Simulation summary

compound; space group; theory; result; experiment
SiGe; P-6m2; DFT-PBEsol; "elastic tensor component C33 188.0 GPa; elastic tensor component C44 44.20 GPa; ν (Hill average) 0.219; empirically estimated Vickers hardness 8.496 GPa; longitudinal sound speed in the polycrystalline material 6.303 km/s; polycrystalline transverse sound velocity 3.780 km/s"; -
TaNbWMo; P4222; DFT (r2SCAN); "D_calc 13.74 g/cm³; mean nearest-neighbour (NN) spacing 2.788 Å; unit-cell edge length a 6.444 Å; unit-cell edge length c 6.443 Å"; TaNbWMo (bcc, Im-3m): density = 13.7 g/cm³
YbCl2; Pnnm; DFT (r2SCAN); θ_D from the mean sound velocity 198.8 K; -
TlSe-type TlInSe2; -; GW (G0W0 from PBE); calculated minimum direct band gap 1.354 eV; smallest direct gap = 1.36 eV (TlSe type, single crystal, forbidden direct transition, extrapolated to zero pressure, optical absorption)